Computed values

LC-ωPBE-D3(BJ)/SMD//B3LYP-D4 run on splitting of the silicon–oxygen bond in SiF3-OB(OH)3⁻, a molecular model of borosilicate glass, on reaction with HF in water, 3 further explicit waters, etchant at 1 mol/L, associative path (remark: this method missed its lab check) finished: Gibbs energy of the reactant complex relative to the separated reactants (25 °C) = 7.6 kJ/mol, Gibbs energy of the first transition state relative to the separated reactants (Si-F forms, 25 °C) = 22.1 kJ/mol, Gibbs energy of the first intermediate relative to the separated reactants (adduct, 25 °C) = -15.7 kJ/mol, Gibbs energy of the second transition state relative to the separated reactants (H transfer, 25 °C) = 4.3 kJ/mol, Gibbs energy of the second intermediate relative to the separated reactants (adduct, 25 °C) = 0.8 kJ/mol, Gibbs energy of the third transition state relative to the separated reactants (Si-O forms, 25 °C) = 11.4 kJ/mol